{"formula": "TiOS", "sg": "Cmmm, No. 65", "xc": "PBEsol", "formation energy [eV per atom]": -2.20}
{"formula": "ordered AlP0.5Sb0.5", "sg": "R3m, No. 160", "xc": "PET-MAD-S 1.6 (machine-learned potential)", "remark": "without LO-TO splitting", "highest zone-center phonon frequency [cm⁻¹]": 409}
{"formula": "Zn2SnGeO6", "sg": "R3, No. 146", "case": "-0.75% equibiaxial strain in (10-10)", "xc": "PBE", "mean electron effective mass [electron masses]": 0.20}
{"formula": "MgZn2-type ScFe2", "case": "-2% equibiaxial strain in (10-10)", "xc": "PBEsol", "density of states within about 0.4 eV of the Fermi level [states/eV per atom]": 0.975, "spin polarisation near the Fermi level [%]": 1.62, "largest spin moment on one atom [μB]": 1.381, "energy relative to the unstrained cell [meV/atom]": 9.368, "mean in-plane stress, positive in tension [GPa]": -5.584}
{"formula": "MnAs2P2", "sg": "C2/c, No. 15", "xc": "PBE", "volume [Å³ per atom]": 16.9}
{"formula": "Cd2MnSeTe2", "sg": "Imm2", "case": "-1% biaxial strain in the (001) plane", "xc": "LDA", "remark": "doubtful: the gap is so narrow that the bands may be inverted", "hole mass (harmonic mean over directions) [m_e]": 0.101}
{"formula": "In3GaP2As2", "sg": "P-4m2, No. 115", "xc": "r²SCAN", "volume [Å³ per atom]": 25.6}
{"formula": "TaHfC2", "sg": "P-6m2", "lab value": "Ta0.5Hf0.5C (alloy, rock salt, Fm-3m): density = 13.6 g/cm³ (X-ray diffraction)", "xc": "r²SCAN", "density [g/cm³]": 12.78, "mean distance to the nearest neighbour [Å]": 2.243, "lattice constant a [Å]": 5.227, "lattice constant c [Å]": 6.320, "mean distance from the Hf site to its first shell of neighbours [Å]": 2.412}
{"formula": "In2Ga5N7", "sg": "I-4m2", "case": "-1.6% biaxial strain in the (001) plane", "xc": "PBEsol", "volume [Å³ per atom]": 12.3}
{"formula": "Pd4S5F3", "sg": "Imm2, No. 44", "case": "external pressure of 12 GPa", "xc": "PBE", "density of states within about 0.4 eV of the Fermi level [states/eV per atom]": 0.573}
{"formula": "Al4TeSe2S", "sg": "P3m1, No. 156", "case": "+0.75% shear deformation between [1-100] and [11-20]", "xc": "HSE06", "calculated smallest direct gap [eV]": 2.105}
{"formula": "Cs6ZnSnSe6", "sg": "Cm, No. 8", "xc": "PET-OMat-S+D3(BJ) (machine-learned potential)", "shear modulus (Hill average) [GPa]": 5.36, "Young's modulus (Hill average) [GPa]": 14.34}